First-principles data

We ran r2SCAN+rVV10 on the band of the bend of CH bonded to two C and Hf (mixed with the C-C stretch of CH bonded to two C and Hf; the highest in wavenumber of 6 such; 4 modes per cell) at the reacting site after the step O-H* + HfCp2Cl2 → O-Hf(C5H5)2Cl* + HCl on hydroxylated (101) face of α-cristobalite SiO2 with 4.9 OH nm⁻² present as single silanols (slab model with a cell area of 1.6 nm²) (remark: such values missed their lab check in r2SCAN+rVV10; the product may have lower forms) and found that its intensity-weighted mean harmonic frequency is 1466 cm^-1 and its harmonic wavenumber ν̃ of the deuterated analogue (D instead of H) is 1352 cm^-1.

We ran GGA-PBEsol on the band of the antisymmetric N-H stretch of weakly hydrogen-bonded NH2 bonded to Si (3 modes per cell) at the reacting site before the step N-H* + Mo(NtBu)2(NMe2)2 → N-Mo(NtBu)2(NMe2)* + HNMe2 on (0001)-oriented β-Si3N4 with 6.0 NH2 and 6.0 NH surface species per nm² (slab model with a cell area of 1.5 nm²) (remark: such values missed their lab check in r2SCAN+rVV10) and found that its intensity-weighted mean harmonic frequency is 3509 cm^-1.